We ran PBEsol on HSE06 geometries on the (B(C)–Ge(Si)) defect complex in 4H-silicon carbide (4H polytype, charge +1, spin 1, on the hexagonal site of Si and the quasi-cubic site of C, about C1 symmetry, nucleus: Si with 3 C at 1.87 to 1.89 Å and 1 B at 1.99 Å, 1.99 Å from the atom with the most spin) (remark: the ground state is unsure; the isotropic part lacks core polarization) and found that its isotropic hyperfine interaction with the ²⁹Si nucleus is -2.41 MHz and its axial spin-dipolar term b of the ²⁹Si A-tensor (A∥ = a_iso + 2b) is -6.62 MHz.